First-principles data

Compound; Space group; System; Functional; Remark; Result
Au2PdZn; P4/mmm; -; PBEsol+SOC; doubtful; mean carrier speed at the Fermi energy 7.990 10⁵ m/s
MgScRhSn; F-43m; -; r2SCAN meta-GGA; doubtful; mean carrier speed at the Fermi energy 6.230 10⁵ m/s
Ag3In; P-6m2; -; r2SCAN meta-GGA; doubtful; mean carrier speed at the Fermi energy 11.64 10⁵ m/s
Au3Zn; Cmmm; on the lattice of Au3Ag; DFT (PBEsol); doubtful; mean carrier speed at the Fermi energy 10.27 10⁵ m/s
RhPtZnCd; Pmmm; -; BLYP; doubtful; mean carrier speed at the Fermi energy 5.298 10⁵ m/s
LiCu3; Pmm2; on the lattice of PdCu3; HSE06 hybrid DFT; doubtful; mean carrier speed at the Fermi energy 9.274 10⁵ m/s
Mo2RhIr; Pmmm; -; HSE06 hybrid DFT; -; mean carrier speed at the Fermi energy 7.729 10⁵ m/s
vulcanite CuTe; Pmmn; +4.5% biaxial strain in the (001) plane, other dimensions held; r²SCAN+D3(BJ); -; "mean carrier speed at the Fermi energy 6.381 10⁵ m/s; E_strain 25.50 meV per atom; mean biaxial stress (tension positive) 3.538 GPa"
aluminium; Im-3m; -; r2SCAN meta-GGA; doubtful; mean carrier speed at the Fermi energy 16.40 10⁵ m/s
NiPtCuAl; Pmmm; -; HSE06 hybrid DFT; doubtful; mean carrier speed at the Fermi energy 5.770 10⁵ m/s
CaAuB; P-6m2; -; LDA (VWN); doubtful; mean carrier speed at the Fermi energy 5.498 10⁵ m/s
indium metal; Cmcm; -; DFT (PBEsol); doubtful; "mean carrier speed at the Fermi energy 13.30 10⁵ m/s; energy per atom referenced to the I4/mmm structure 4.63 meV per atom"
SrMgIrGa; R3m; on the lattice of SrMgNiGa; DFT (PBEsol); doubtful; mean carrier speed at the Fermi energy 4.657 10⁵ m/s
NaLaYAg; P4mm; -; optPBE-vdW; doubtful; mean carrier speed at the Fermi energy 2.402 10⁵ m/s
FeSi; Pm-3m; +2% biaxial strain in the (111) plane; rev-vdW-DF2; doubtful; mean carrier speed at the Fermi energy 1.630 10⁵ m/s
BaNi; P6_3/mmc; -; r2SCAN meta-GGA; doubtful; mean carrier speed at the Fermi energy 2.423 10⁵ m/s
CaZn2La; Fm-3m; -; DFT (PBEsol); doubtful; mean carrier speed at the Fermi energy 4.421 10⁵ m/s
CdZn2Ga; P4/mmm; on the lattice of AuZn2Ga; DFT (PBEsol); doubtful; mean carrier speed at the Fermi energy 12.86 10⁵ m/s
HfZrMo2; Fm-3m; -; SCAN; -; mean carrier speed at the Fermi energy 4.487 10⁵ m/s
InGa; Fd-3m; -; TM; doubtful; mean carrier speed at the Fermi energy 9.908 10⁵ m/s
SrCaZnGa; F-43m; -; HSEsol; doubtful; mean carrier speed at the Fermi energy 7.425 10⁵ m/s
Zn2SbTe; P-6m2; -; WC; doubtful; mean carrier speed at the Fermi energy 8.921 10⁵ m/s
BaCaAuGa; R3m; -; r2SCAN meta-GGA; doubtful; mean carrier speed at the Fermi energy 3.739 10⁵ m/s
MnAgZnIn; P4mm; -; AM05; -; "mean carrier speed at the Fermi energy 4.240 10⁵ m/s; maximum local spin moment 3.031 Bohr magnetons"
NiAg2In; I4/mmm; -; HISS; doubtful; mean carrier speed at the Fermi energy 12.29 10⁵ m/s
NbTaAl2; Cmmm; -; DFT-LDA; doubtful; mean carrier speed at the Fermi energy 4.775 10⁵ m/s
CaNiLiGa; R3m; on the lattice of SrNiLiGa; rSCAN; doubtful; mean carrier speed at the Fermi energy 4.483 10⁵ m/s
InAuAs2; P2/m; -; optB88-vdW; doubtful; mean carrier speed at the Fermi energy 6.283 10⁵ m/s
La2TeS; R3m; -; r²SCAN+SOC; -; mean carrier speed at the Fermi energy 2.765 10⁵ m/s
HfAs; R3m; -; DFT-LDA; doubtful; mean carrier speed at the Fermi energy 3.704 10⁵ m/s
BaSrPtZn; R3m; -; vdW-DF3-opt1; doubtful; mean carrier speed at the Fermi energy 2.960 10⁵ m/s
Ta2WTi; Fm-3m; -; r2SCAN meta-GGA; doubtful; mean carrier speed at the Fermi energy 4.633 10⁵ m/s